DFT results

## AlCl3 in C2/m, +1% biaxial strain in the (001) plane
revPBE+D3(BJ) results
E(ε) − E(0): 1.375 meV atom⁻¹
mean biaxial stress (tension positive): 1.005 GPa

## ordered Si0.5Ge0.5 in P2_1/m, +2% biaxial strain in the (001) plane, other dimensions held
MACE-MPA-0 (machine-learned potential) results
E(ε) − E(0): 9.819 meV atom⁻¹
mean biaxial stress (tension positive): 3.444 GPa

## MgSn3O4 in Cm, +1.2% uniaxial strain along [001]
PBE+D3(BJ) results
E(ε) − E(0): 0.434 meV atom⁻¹
σ_uniaxial (tensile > 0): 0.702 GPa

## LiScAs2O7 in C2, -2.4% uniaxial strain along [100]
PBEsol results
E(ε) − E(0): 2.313 meV atom⁻¹
σ_uniaxial (tensile > 0): -2.221 GPa

## VMoN2 in P-3m1, -3% biaxial strain in the (0001) plane
CHGNet 0.3.0 (machine-learned potential) results
E(ε) − E(0): 21.07 meV atom⁻¹
mean biaxial stress (tension positive): -12.99 GPa

## CuCd in Pm-3m, +1% biaxial strain in the (001) plane
PBEsol results
remark: doubtful
E(ε) − E(0): 1.190 meV atom⁻¹

## W2TeO9 in Cmmm, +1.5% shear strain between [100] and [001]
PET-OMat-S (machine-learned potential) results
E(ε) − E(0): 0.648 meV atom⁻¹
shear stress: 0.898 GPa

## Ba2SrTi3O9 in P4mm, -0.8% biaxial strain in the (001) plane
rigid-ion Morse (force field) results
remark: doubtful
E(ε) − E(0): 1.154 meV atom⁻¹
mean biaxial stress (tension positive): -1.867 GPa

## ZrO2 in P4_2/nmc, +1% uniaxial strain along [110]
PET-OMat-S (machine-learned potential) results
E(ε) − E(0): 1.355 meV atom⁻¹
σ_uniaxial (tensile > 0): 3.787 GPa

## HfTi5C3N3 in Pm, +4.5% shear strain between [001] and [010]
GFN1-xTB (tight binding) results
E(ε) − E(0): 7.216 meV atom⁻¹
shear stress: 5.219 GPa

## cubic perovskite BaZrO3, +2% biaxial strain in the (110) plane, other dimensions held
PBEsol results
E(ε) − E(0): 12.89 meV atom⁻¹
mean biaxial stress (tension positive): 7.018 GPa

## AgCu2Al3 in Fmm2, +1.6% biaxial strain in the (001) plane, other dimensions held
r²SCAN results
remark: doubtful
E(ε) − E(0): 5.239 meV atom⁻¹

## CaMgSi in Pnma, -1.5% biaxial strain in the (001) plane
PBEsol results
E(ε) − E(0): 3.822 meV atom⁻¹
mean biaxial stress (tension positive): -1.832 GPa

## Hf2WTi2C5 in R3m, +1.5% uniaxial strain along [1-100]
MACE-MPA-0 (machine-learned potential) results
E(ε) − E(0): 3.224 meV atom⁻¹
σ_uniaxial (tensile > 0): 6.136 GPa

## SrCaNCl in R3m, +1.2% biaxial strain in the (0001) plane
PET-OMAD-S (machine-learned potential) results
E(ε) − E(0): 2.190 meV atom⁻¹
mean biaxial stress (tension positive): 1.410 GPa

## ordered Al0.75Ga0.25As in P-43m, +3% biaxial strain in the (111) plane
HSE06 results
remark: doubtful: it includes the strain energy of another functional's geometry
E(ε) − E(0): 35.71 meV atom⁻¹